Q: What does Stillinger-Weber (force field) give for Hg₂Cd₂Se₃Te (Pm) (remark: without LO-TO splitting)?
A: The maximum zone-center phonon frequency (no LO-TO splitting) is 239 1/cm.

Task: estimate the DFT-LDA result for F (R-3m) (remark: without LO-TO splitting).
Answer: maximum zone-center phonon frequency (no LO-TO splitting) 975 1/cm

Q: What does SevenNet-0 (machine-learned potential) give for TaWTi (Amm2) (remark: without LO-TO splitting)?
A: The maximum zone-center phonon frequency (no LO-TO splitting) is 238 1/cm.

Q: What does r2SCAN meta-GGA give for NaAgF2 (P21/m) (-1% uniaxial strain along [100]) (remark: without LO-TO splitting)?
A: The maximum zone-center phonon frequency (no LO-TO splitting) is 314 1/cm.

Task: estimate the DFT (PBEsol) result for CrGe₂ (I4/mmm) (cell parameters taken from CrSi₂) (remark: without LO-TO splitting).
Answer: maximum zone-center phonon frequency (no LO-TO splitting) 357 1/cm

Task: estimate the CHGNet 0.3.0 (machine-learned potential) result for AlB2-type MgB₂ (+1.5% [1-100]/[11-20] shear strain) (remark: without LO-TO splitting).
Answer: maximum zone-center phonon frequency (no LO-TO splitting) 528 1/cm

Task: estimate the r2SCAN+D4 result for NaLiSrSiO₄ (I-4) ((001) plane strained biaxially by -3%) (remark: without LO-TO splitting).
Answer: maximum zone-center phonon frequency (no LO-TO splitting) 899 1/cm

Task: estimate the PET-OMat-S (machine-learned potential) result for Ga₆NP₅ (Pmm2) (remark: without LO-TO splitting).
Answer: maximum zone-center phonon frequency (no LO-TO splitting) 538 1/cm

Q: What does DFT (PBEsol) give for In₃Ga₂P₂Sb₃ (C2) (remark: without LO-TO splitting)?
A: The maximum zone-center phonon frequency (no LO-TO splitting) is 331 1/cm.

Q: What does r2SCAN meta-GGA give for InTe (Fm-3m) (-1% uniaxial strain along [111]) (remark: without LO-TO splitting)?
A: The maximum zone-center phonon frequency (no LO-TO splitting) is 84 1/cm.

Task: estimate the r2SCAN meta-GGA result for Cu3Ga3SiSe8 (P-4) (remark: without LO-TO splitting).
Answer: maximum zone-center phonon frequency (no LO-TO splitting) 416 1/cm

Q: What does DFT (PBEsol) give for Ag₂BiSbSe₄ (P2/m) (remark: without LO-TO splitting)?
A: The maximum zone-center phonon frequency (no LO-TO splitting) is 159 1/cm.

Q: What does DFT (PBEsol) give for SnCoGe (F-43m) (remark: without LO-TO splitting)?
A: The maximum zone-center phonon frequency (no LO-TO splitting) is 205 1/cm.

Task: estimate the r2SCAN+D3(BJ) result for Ga₂Se₂S (Cm) (remark: without LO-TO splitting).
Answer: maximum zone-center phonon frequency (no LO-TO splitting) 355 1/cm

Q: What does PET-OMat-S (machine-learned potential) give for B2 TiCo (Pm-3m) (remark: without LO-TO splitting)?
A: The maximum zone-center phonon frequency (no LO-TO splitting) is 218 1/cm.

Q: What does MACE-MPA-0 (machine-learned potential) give for LaNiPdAs₂ (I-4m2) (+1.5% equibiaxial strain in (110), other strain components zero) (remark: without LO-TO splitting)?
A: The maximum zone-center phonon frequency (no LO-TO splitting) is 200 1/cm.

Q: What does DFT (PBEsol) give for YHOSe (P2₁/m) ((001) plane strained biaxially by -4.5%) (remark: without LO-TO splitting)?
A: The maximum zone-center phonon frequency (no LO-TO splitting) is 3454 1/cm.

Q: What does DFT (PBEsol) give for Nb3Co2Cu (P-3m1) (-1% uniaxial strain along [11-20]) (remark: without LO-TO splitting)?
A: The maximum zone-center phonon frequency (no LO-TO splitting) is 258 1/cm.

Task: estimate the PET-OMat-S (machine-learned potential) result for Ti₄IrAg (P4/mmm) (remark: without LO-TO splitting).
Answer: maximum zone-center phonon frequency (no LO-TO splitting) 332 1/cm

Q: What does EAM (force field) give for L12 PtAu₃ (remark: without LO-TO splitting)?
A: The maximum zone-center phonon frequency (no LO-TO splitting) is 131 1/cm.

Task: estimate the DFT (PBEsol) result for Ti₃NbAl₄ (C2/m) (remark: without LO-TO splitting).
Answer: maximum zone-center phonon frequency (no LO-TO splitting) 338 1/cm

Task: estimate the SevenNet-l3i5 (machine-learned potential) result for Ba₂Zn₃CdO₆ (C2) (remark: without LO-TO splitting).
Answer: maximum zone-center phonon frequency (no LO-TO splitting) 546 1/cm

Task: estimate the r2SCAN meta-GGA result for Ca3Hg2Ga (P4/mmm) (remark: without LO-TO splitting).
Answer: maximum zone-center phonon frequency (no LO-TO splitting) 178 1/cm

Q: What does HISS give for Ca4TaNbN6 (C2) (remark: without LO-TO splitting)?
A: The maximum zone-center phonon frequency (no LO-TO splitting) is 814 1/cm.